Computed values

Q: What does hybrid DFT (HSE06) give for an N dangling bond (backed by three Ga) near the interface of Al2SiO5 on GaN(0001) (1.1 Å into the GaN from interface 2, the N face, (000-1), of GaN against Al2SiO5, total charge +1, reaction: among the atoms of N-H + H on an anion, a step that breaks N-H, Al-O, O-H, O-Al, Al-O and Al-O and forms N-H, Al-O, O-Al, Al-O, O-Al and O-H) (remark: one path at one site in one model; a more direct path may be much lower; an end point may not be fully relaxed; more than one step, with one saddle converged; not checked against measurements)?
A: The activated-complex energy relative to an isolated uncharged dangling bond, H2 in vacuum and a hole at the GaN valence-band top is -2.90 eV.

Task: estimate the HISS result for a two-Si-backed N dangling-bond trap near Si3N4 on polar-face GaN (1.8 Å into the amorphous Si3N4 from interface 2, the N face, (000-1), of GaN against Si3N4, total charge +1, reaction: among the atoms of N-H + H on an anion, a step that breaks N-H, N-Si and N-H and forms N-H, N-Si and N-H) (remark: one path at one site in one model; a more direct path may be much lower; more than one step, with one saddle converged; not checked against measurements).
Answer: activated-complex energy relative to an isolated uncharged dangling bond, H2 in vacuum and a hole at the GaN valence-band top -3.44 eV